Within hybrid DFT (HSE06), CsCaBr3(100) surface [Cmcm, #63] (8.6 Å thick film) is found to have an electron affinity of 2.07 eV.
An atomically thin sheet of Mg2VI6 [P-31m, #162] (1-layer slab) was studied in r²SCAN+D3(BJ), where its electron affinity equals 2.99 eV.
KMnCl3(100) surface [P4/mbm, #127] (3.4 Å thick film) was studied in BEEF-vdW (remark: not the ground state), where its electron affinity equals 4.30 eV.
Within DFT-PBEsol, In6HgTe4(110) surface [P-1, #2] (8.1 Å thick film) is found to have an electron affinity of 4.03 eV.